Computed values

* beta-CdUO4 (010), 7.1 Å thick layer: hybrid DFT (HSE06) specific surface energy 0.32 J/m^2
* ordered CdS0.8Se0.2 (100) (space group I-4), 13.9 Å thick layer: DFT-PBEsol specific surface energy 0.76 J/m^2
* TaCo6Si6 (space group P6/mmm), (10-11) surface, 10.9 Å film: PET-OMat-S (machine-learned potential) specific surface energy 1.99 J/m^2
* In4CuAg2 (001) (space group C2/m), 10.8 Å thick layer: DFT (r2SCAN) specific surface energy 0.67 J/m^2
* Al4FeY (001) (space group Pmma), 20.0 Å thick layer: r²SCAN+rVV10 (remark: doubtful: it includes the strain energy of another functional's geometry) specific surface energy 1.64 J/m^2
* CsGaH4 (space group Pnma), (100) surface, 4.9 Å film: PET-OMat-S (machine-learned potential) (remark: doubtful: the cells may differ in a second way, such as a distortion that only some of them made, so their differences needn't come from the stated change) specific surface energy 0.08 J/m^2
* InZr4SiC2 (11-20) (space group P-6m2), 6.6 Å thick layer: r²SCAN+D3(BJ) specific surface energy 2.20 J/m^2
* Cs2PuO2Cl4 (space group C2/m), (001) surface, 11.8 Å film: DFT-PBEsol specific surface energy 0.06 J/m^2
* ordered PdIn0.5Al0.5 (110) (space group P4/mmm), 4.3 Å thick layer: DFT (r2SCAN) specific surface energy 1.17 J/m^2
* CdZn2SSe2 (space group I-4m2), (100) surface, 10.0 Å film: SCAN+rVV10 (remark: doubtful: it includes the strain energy of another functional's geometry) specific surface energy 0.51 J/m^2
* Ga3Pd2RhSc3 (10-10) (space group P-62m), 19.0 Å thick layer: BEEF-vdW (remark: doubtful: it includes the strain energy of another functional's geometry) specific surface energy 1.50 J/m^2
* Rh2Cu2Zn3 (space group R-3m), (0001) surface, 6.0 Å film: hybrid DFT (HSE06) (remark: doubtful: it includes the strain energy of another functional's geometry) specific surface energy 1.35 J/m^2
* Y2Sc2AlN5 (space group C2/m), (110) surface, 12.1 Å film: r²SCAN+rVV10 specific surface energy 2.45 J/m^2
* IrLaCa2 (100) (space group Pnma), 7.5 Å thick layer: HSEsol (remark: doubtful: it includes the strain energy of another functional's geometry) specific surface energy 0.70 J/m^2
* AlAu2La2 (101) (space group P4/mbm), 10.8 Å thick layer: r²SCAN+D3(BJ)+SOC (remark: doubtful: it includes the strain energy of another functional's geometry) specific surface energy 1.24 J/m^2
* Ba2AuP (space group R3m), (11-20) surface, 9.1 Å film: HISS+SOC (remark: doubtful: it includes the strain energy of another functional's geometry) specific surface energy 0.39 J/m^2